Computed values

Ni2Ti4Zr (Cmmm)
functional: r2SCAN
interband ε2 (0.5 eV): 56
interband ε2 (0.75 eV): 50
interband ε2 (1 eV): 33
interband ε2 (1.25 eV): 37
interband ε2 (1.5 eV): 33
interband ε2 (2 eV): 26

NbTa6 (R-3)
functional: r2SCAN
interband ε2 (3 eV): 16
interband ε2 (5 eV): 16

Pd6AlTe (P4/mmm)
functional: r2SCAN
interband ε2 (3 eV): 13
interband ε2 (5 eV): 6.0

In2ZnAu2 (Pmmn)
functional: r2SCAN
interband ε2 (0.5 eV): 49
interband ε2 (0.75 eV): 35
interband ε2 (1 eV): 31
interband ε2 (1.25 eV): 32
interband ε2 (1.5 eV): 29
interband ε2 (2 eV): 20